{"formula": "low-cristobalite SiO2(101) carrying 4.9 single silanol (≡Si–OH) sites per nm²", "case": "etch step (*NH)(*O)2SiF + HF(g) → (*NH)(*O)SiF2 + *OH (HF breaking the Si-O back bond; NH in place of one of the site's O neighbours), 1.63 nm² cell", "xc": "r2SCAN+rVV10", "remark": "charges from the smooth valence density", "combined Bader charge of the atoms originally in the gas phase, with the products still adsorbed [e]": -0.17}